Simulation summary

| compound | space group | theory | remark | ΔE_f [eV/atom] | expt. |
|---|---|---|---|---|---|
| SnReSe₄ | P2/m, monoclinic | DFT-r2SCAN | doubtful: it includes the strain energy of another functional's geometry | -0.2 | - |
| Dy₂Ni₃Ga₉ | Cmcm, orthorhombic | DFT-PBE | - | -0.5 | - |
| HfW₃Si₃Ge | Pm, monoclinic | optB88-vdW | doubtful: it includes the strain energy of another functional's geometry | 0.0 | - |
| ReTe₂ | P6₃/mmc, hexagonal | DFT-r2SCAN | doubtful: it includes the strain energy of another functional's geometry | 0.2 | - |
| In₄Al₂P₃As₃ | Pmm2, orthorhombic | DFT-PBE | - | -0.3 | - |
| Co₃Ta₂Si₄ | P-3m1, trigonal | DFT-PBEsol | - | -0.4 | - |
| Sc₅Ga₂N₇ | R-3m, rhombohedral | MACE-MPA-0 (machine-learned potential) | - | -1.4 | - |
| layered hexagonal AlN | P63/mmc | DFT-PBE | - | -1.3 | AlN (hexagonal, P63mc): formation enthalpy = -318 kJ/mol, or -1.648 eV/atom (298 K) |
| Ag₃Cu₃Sn₂ | Pm, monoclinic | DFT-PBEsol | - | 0.0 | - |
| ReMo3O12 | Pm | rVV10 | - | -2.0 | - |
| AgB₃P₃ | Pm, monoclinic | rSCAN | doubtful: it includes the strain energy of another functional's geometry | 0.2 | - |
| Pb₃S₂Se | Immm, orthorhombic | DFT-PBEsol | - | -0.5 | - |
| SrTi3O6 | R32 | DFT-PBEsol | - | -2.9 | - |
| rutile SnO2 | P42/mnm | DFT-r2SCAN | doubtful: it includes the strain energy of another functional's geometry | -1.9 | formation enthalpy = -577.63 kJ/mol (tetragonal, 298 K) |
| Fe₃IrPt₃Ni₅ | Pmmm, orthorhombic | DFT (LDA) | doubtful: it includes the strain energy of another functional's geometry | 0.0 | - |
| KFeTe₂ | C2/c, monoclinic | MS2 | doubtful: it includes the strain energy of another functional's geometry | -0.5 | - |
| SnGeSiO₆ | P2, monoclinic | DFT-r2SCAN | doubtful: it includes the strain energy of another functional's geometry | -2.0 | - |
| BaCdAsF | P4/nmm, tetragonal | TPSS | doubtful: it includes the strain energy of another functional's geometry | -1.9 | - |
| In₂GaAl₂P₅ | R3m, rhombohedral | DFT-r2SCAN | - | -0.5 | - |
| B₂Al₂N₃P | Pm, monoclinic | PBE+D3(BJ) | doubtful: it includes the strain energy of another functional's geometry | -0.9 | - |
| BaCaHf₂O₆ | I-42m, tetragonal | DFT-r2SCAN | - | -3.6 | - |
| InAgO | P4/mmm, tetragonal | DFT-PBE | - | -0.2 | - |
| HfMoCN | R3m | DFT-PBEsol | doubtful: it includes the strain energy of another functional's geometry | -1.0 | - |
| In₃Li₅O₄ | C2/m, monoclinic | DFT-PBE | - | -1.2 | - |